Relaxed structures from a DFT study of CdS (P63mc); wurtzite structure, in shear on (0001) along [1-100]

They can include metastable forms, forms that only their symmetry keeps from distorting, and reference structures, such as a clean host or a free molecule. Many lattices were held, and may come from another functional.

The crystal (CdS), relaxed in r2SCAN with its shear strain held at 1.4% and its other strains free:
{"group": "Cm", "cell": {"a": 7.207, "b": 4.162, "c": 6.764, "beta": 90.8}, "sites": [["Cd", "2a", 0.1659, 0.5, 0.4999], ["Cd", "2a", 0.3326, 0, 0.9999], ["S", "2a", 0.1675, 0.5, 0.1231], ["S", "2a", 0.334, 0, 0.6231]]}

The crystal (CdS), relaxed in r2SCAN with its shear strain held at 3.5% and its other strains free:
{"group": "Cm", "cell": {"a": 7.201, "b": 4.164, "c": 6.768, "beta": 92.0}, "sites": [["Cd", "2a", 0.1648, 0.5, 0.4998], ["Cd", "2a", 0.3315, 0, 0.9998], ["S", "2a", 0.1689, 0.5, 0.1232], ["S", "2a", 0.3349, 0, 0.6232]]}

The crystal (CdS), relaxed in r2SCAN with its shear strain held at 7% and its other strains free:
{"group": "Cm", "cell": {"a": 7.177, "b": 4.17, "c": 6.782, "beta": 94.0}, "sites": [["Cd", "2a", 0.1622, 0.5, 0.4993], ["Cd", "2a", 0.3302, 0, 0.9993], ["S", "2a", 0.1723, 0.5, 0.1238], ["S", "2a", 0.3353, 0, 0.6236]]}

The crystal (CdS), relaxed in r2SCAN with its shear strain held at 10.5% and its other strains free:
{"group": "Cm", "cell": {"a": 7.139, "b": 4.179, "c": 6.803, "beta": 95.99}, "sites": [["Cd", "2a", 0.159, 0.5, 0.4983], ["Cd", "2a", 0.3294, 0, 0.9987], ["S", "2a", 0.177, 0.5, 0.125], ["S", "2a", 0.3346, 0, 0.624]]}

The crystal (CdS), relaxed in r2SCAN with its shear strain held at 14% and its other strains free:
{"group": "Cm", "cell": {"a": 7.087, "b": 4.192, "c": 6.831, "beta": 97.97}, "sites": [["Cd", "2a", 0.1552, 0.5, 0.4969], ["Cd", "2a", 0.329, 0, 0.9979], ["S", "2a", 0.183, 0.5, 0.1267], ["S", "2a", 0.3328, 0, 0.6244]]}

The crystal (CdS), relaxed in r2SCAN with its shear strain held at 17.5% and its other strains free:
{"group": "Cm", "cell": {"a": 7.024, "b": 4.208, "c": 6.862, "beta": 99.93}, "sites": [["Cd", "2a", 0.1507, 0.5, 0.4951], ["Cd", "2a", 0.3289, 0, 0.997], ["S", "2a", 0.1903, 0.5, 0.1292], ["S", "2a", 0.3302, 0, 0.6247]]}

The crystal (CdS), relaxed in r2SCAN with its shear strain held at 21% and its other strains free:
{"group": "Cm", "cell": {"a": 6.954, "b": 4.224, "c": 6.895, "beta": 101.89}, "sites": [["Cd", "2a", 0.1451, 0.5, 0.4927], ["Cd", "2a", 0.3294, 0, 0.9961], ["S", "2a", 0.1991, 0.5, 0.1325], ["S", "2a", 0.3263, 0, 0.6247]]}

The crystal (CdS), relaxed in r2SCAN with its shear strain held at 24.5% and its other strains free:
{"group": "Cm", "cell": {"a": 6.886, "b": 4.234, "c": 6.929, "beta": 103.84}, "sites": [["Cd", "2a", 0.1382, 0.5, 0.4896], ["Cd", "2a", 0.3308, 0, 0.9951], ["S", "2a", 0.2094, 0.5, 0.1367], ["S", "2a", 0.3216, 0, 0.6246]]}

The crystal (CdS), relaxed in r2SCAN with its shear strain held at 31.5% and its other strains free:
{"group": "Cm", "cell": {"a": 6.792, "b": 4.217, "c": 7.015, "beta": 107.68}, "sites": [["Cd", "2a", 0.1198, 0.5, 0.4811], ["Cd", "2a", 0.3361, 0, 0.9927], ["S", "2a", 0.2325, 0.5, 0.1478], ["S", "2a", 0.3116, 0, 0.6244]]}

The crystal (CdS), relaxed in r2SCAN with its shear strain held at 35% and its other strains free:
{"group": "Cm", "cell": {"a": 6.798, "b": 4.168, "c": 7.077, "beta": 109.54}, "sites": [["Cd", "2a", 0.1565, 0.5, 0.0085], ["Cd", "2a", 0.3954, 0, 0.5245], ["S", "2a", 0.1948, 0.5, 0.3757], ["S", "2a", 0.2533, 0, 0.8453]]}

The crystal (CdS), relaxed in r2SCAN with its shear strain held at 28% and its other strains free:
{"group": "Cm", "cell": {"a": 6.827, "b": 4.236, "c": 6.968, "beta": 105.77}, "sites": [["Cd", "2a", 0.1305, 0.5, 0.4859], ["Cd", "2a", 0.3323, 0, 0.9939], ["S", "2a", 0.2201, 0.5, 0.1415], ["S", "2a", 0.3171, 0, 0.6246]]}

The crystal (CdS), relaxed in PBEsol with its shear strain held at 1.4% and its other strains free:
{"group": "Cm", "cell": {"a": 7.143, "b": 4.125, "c": 6.712, "beta": 90.8}, "sites": [["Cd", "2a", 0.1659, 0.5, 0.4998], ["Cd", "2a", 0.3326, 0, 0.9998], ["S", "2a", 0.1675, 0.5, 0.1232], ["S", "2a", 0.334, 0, 0.6232]]}

The crystal (CdS), relaxed in PBEsol with its shear strain held at 3.5% and its other strains free:
{"group": "Cm", "cell": {"a": 7.137, "b": 4.127, "c": 6.715, "beta": 92.0}, "sites": [["Cd", "2a", 0.1648, 0.5, 0.4997], ["Cd", "2a", 0.3315, 0, 0.9997], ["S", "2a", 0.1689, 0.5, 0.1233], ["S", "2a", 0.3349, 0, 0.6233]]}

The crystal (CdS), relaxed in PBEsol with its shear strain held at 7% and its other strains free:
{"group": "Cm", "cell": {"a": 7.115, "b": 4.133, "c": 6.727, "beta": 94.01}, "sites": [["Cd", "2a", 0.1624, 0.5, 0.4992], ["Cd", "2a", 0.3301, 0, 0.9992], ["S", "2a", 0.1722, 0.5, 0.1239], ["S", "2a", 0.3354, 0, 0.6237]]}

The crystal (CdS), relaxed in PBEsol with its shear strain held at 10.5% and its other strains free:
{"group": "Cm", "cell": {"a": 7.08, "b": 4.142, "c": 6.745, "beta": 96.0}, "sites": [["Cd", "2a", 0.1592, 0.5, 0.4983], ["Cd", "2a", 0.3294, 0, 0.9987], ["S", "2a", 0.1768, 0.5, 0.125], ["S", "2a", 0.3347, 0, 0.624]]}

The crystal (CdS), relaxed in PBEsol with its shear strain held at 14% and its other strains free:
{"group": "Cm", "cell": {"a": 7.031, "b": 4.156, "c": 6.768, "beta": 97.98}, "sites": [["Cd", "2a", 0.1553, 0.5, 0.4971], ["Cd", "2a", 0.329, 0, 0.9981], ["S", "2a", 0.1827, 0.5, 0.1266], ["S", "2a", 0.333, 0, 0.6242]]}

The crystal (CdS), relaxed in PBEsol with its shear strain held at 17.5% and its other strains free:
{"group": "Cm", "cell": {"a": 6.972, "b": 4.173, "c": 6.795, "beta": 99.95}, "sites": [["Cd", "2a", 0.1506, 0.5, 0.4953], ["Cd", "2a", 0.3292, 0, 0.9974], ["S", "2a", 0.1901, 0.5, 0.129], ["S", "2a", 0.3301, 0, 0.6243]]}

The crystal (CdS), relaxed in PBEsol with its shear strain held at 21% and its other strains free:
{"group": "Cm", "cell": {"a": 6.904, "b": 4.19, "c": 6.822, "beta": 101.92}, "sites": [["Cd", "2a", 0.1447, 0.5, 0.4929], ["Cd", "2a", 0.33, 0, 0.9967], ["S", "2a", 0.1992, 0.5, 0.1323], ["S", "2a", 0.326, 0, 0.6241]]}

The crystal (CdS), relaxed in PBEsol with its shear strain held at 24.5% and its other strains free:
{"group": "Cm", "cell": {"a": 6.835, "b": 4.204, "c": 6.849, "beta": 103.89}, "sites": [["Cd", "2a", 0.137, 0.5, 0.4897], ["Cd", "2a", 0.3322, 0, 0.996], ["S", "2a", 0.2104, 0.5, 0.1368], ["S", "2a", 0.3204, 0, 0.6235]]}

The crystal (CdS), relaxed in PBEsol with its shear strain held at 31.5% and its other strains free:
{"group": "Cm", "cell": {"a": 6.746, "b": 4.187, "c": 6.918, "beta": 107.79}, "sites": [["Cd", "2a", 0.1153, 0.5, 0.4802], ["Cd", "2a", 0.3403, 0, 0.9942], ["S", "2a", 0.2366, 0.5, 0.1495], ["S", "2a", 0.3077, 0, 0.6222]]}

The crystal (CdS), relaxed in PBEsol with its shear strain held at 28% and its other strains free:
{"group": "Cm", "cell": {"a": 6.779, "b": 4.206, "c": 6.88, "beta": 105.85}, "sites": [["Cd", "2a", 0.1281, 0.5, 0.4857], ["Cd", "2a", 0.3347, 0, 0.9951], ["S", "2a", 0.2223, 0.5, 0.1422], ["S", "2a", 0.3149, 0, 0.623]]}

The crystal (CdS), relaxed in PBEsol with its shear strain held at 29.75% and its other strains free:
{"group": "Cm", "cell": {"a": 6.758, "b": 4.201, "c": 6.898, "beta": 106.83}, "sites": [["Cd", "2a", 0.1222, 0.5, 0.4831], ["Cd", "2a", 0.3371, 0, 0.9946], ["S", "2a", 0.2293, 0.5, 0.1457], ["S", "2a", 0.3114, 0, 0.6226]]}

The crystal (CdS), relaxed in RPBE with its shear strain held at 1.4% and its other strains free:
{"group": "Cm", "cell": {"a": 7.368, "b": 4.254, "c": 6.922, "beta": 90.8}, "sites": [["Cd", "2a", 0.166, 0.5, 0.4999], ["Cd", "2a", 0.3327, 0, 0.9998], ["S", "2a", 0.1673, 0.5, 0.1232], ["S", "2a", 0.3339, 0, 0.6231]]}

The crystal (CdS), relaxed in RPBE with its shear strain held at 3.5% and its other strains free:
{"group": "Cm", "cell": {"a": 7.366, "b": 4.255, "c": 6.926, "beta": 92.0}, "sites": [["Cd", "2a", 0.1651, 0.5, 0.4998], ["Cd", "2a", 0.3317, 0, 0.9998], ["S", "2a", 0.1684, 0.5, 0.1232], ["S", "2a", 0.3348, 0, 0.6232]]}

The crystal (CdS), relaxed in RPBE with its shear strain held at 7% and its other strains free:
{"group": "Cm", "cell": {"a": 7.343, "b": 4.26, "c": 6.94, "beta": 94.0}, "sites": [["Cd", "2a", 0.1632, 0.5, 0.4994], ["Cd", "2a", 0.3303, 0, 0.9995], ["S", "2a", 0.1712, 0.5, 0.1236], ["S", "2a", 0.3353, 0, 0.6235]]}

The crystal (CdS), relaxed in RPBE with its shear strain held at 10.5% and its other strains free:
{"group": "Cm", "cell": {"a": 7.309, "b": 4.269, "c": 6.964, "beta": 95.99}, "sites": [["Cd", "2a", 0.1608, 0.5, 0.4987], ["Cd", "2a", 0.3293, 0, 0.9987], ["S", "2a", 0.175, 0.5, 0.1246], ["S", "2a", 0.3349, 0, 0.624]]}

The crystal (CdS), relaxed in RPBE with its shear strain held at 14% and its other strains free:
{"group": "Cm", "cell": {"a": 7.266, "b": 4.279, "c": 6.995, "beta": 97.96}, "sites": [["Cd", "2a", 0.1585, 0.5, 0.4977], ["Cd", "2a", 0.3282, 0, 0.9981], ["S", "2a", 0.179, 0.5, 0.1257], ["S", "2a", 0.3343, 0, 0.6244]]}

The crystal (CdS), relaxed in RPBE with its shear strain held at 17.5% and its other strains free:
{"group": "Cm", "cell": {"a": 7.216, "b": 4.289, "c": 7.031, "beta": 99.92}, "sites": [["Cd", "2a", 0.1557, 0.5, 0.4965], ["Cd", "2a", 0.3272, 0, 0.9973], ["S", "2a", 0.1841, 0.5, 0.1274], ["S", "2a", 0.333, 0, 0.6248]]}

The crystal (CdS), relaxed in RPBE with its shear strain held at 21% and its other strains free:
{"group": "Cm", "cell": {"a": 7.159, "b": 4.301, "c": 7.073, "beta": 101.86}, "sites": [["Cd", "2a", 0.1523, 0.5, 0.495], ["Cd", "2a", 0.3266, 0, 0.9964], ["S", "2a", 0.1903, 0.5, 0.1295], ["S", "2a", 0.3307, 0, 0.6251]]}

The crystal (CdS), relaxed in RPBE with its shear strain held at 24.5% and its other strains free:
{"group": "Cm", "cell": {"a": 7.097, "b": 4.312, "c": 7.12, "beta": 103.78}, "sites": [["Cd", "2a", 0.1481, 0.5, 0.4931], ["Cd", "2a", 0.3265, 0, 0.9954], ["S", "2a", 0.1976, 0.5, 0.1322], ["S", "2a", 0.3278, 0, 0.6252]]}

The crystal (CdS), relaxed in RPBE with its shear strain held at 28% and its other strains free:
{"group": "Cm", "cell": {"a": 7.034, "b": 4.32, "c": 7.168, "beta": 105.69}, "sites": [["Cd", "2a", 0.1424, 0.5, 0.4907], ["Cd", "2a", 0.3274, 0, 0.9944], ["S", "2a", 0.2065, 0.5, 0.1357], ["S", "2a", 0.3237, 0, 0.6252]]}

The crystal (CdS), relaxed in RPBE with its shear strain held at 35% and its other strains free:
{"group": "Cm", "cell": {"a": 6.967, "b": 4.295, "c": 7.272, "beta": 109.46}, "sites": [["Cd", "2a", 0.1648, 0.5, 0.0075], ["Cd", "2a", 0.3775, 0, 0.5157], ["S", "2a", 0.1877, 0.5, 0.3756], ["S", "2a", 0.27, 0, 0.8553]]}

The crystal (CdS), relaxed in RPBE with its shear strain held at 31.5% and its other strains free:
{"group": "Cm", "cell": {"a": 6.989, "b": 4.317, "c": 7.218, "beta": 107.58}, "sites": [["Cd", "2a", 0.1346, 0.5, 0.4878], ["Cd", "2a", 0.3298, 0, 0.9935], ["S", "2a", 0.2169, 0.5, 0.1396], ["S", "2a", 0.3187, 0, 0.625]]}
